{"compound": "B-on-Si defect in atomic layer 4 (site 3, next to 4 Si atoms) of the Si/amorphous Ti₀.₅₀Si₀.₅₀ junction, sample 6", "method": "r2SCAN", "dopant-induced volume change [Å³]": -11.3, "energy left over after taking out the dopant atom [eV]": 0.00085, "absolute value of the volume change that persists after the dopant is removed [Å³]": 0.0076}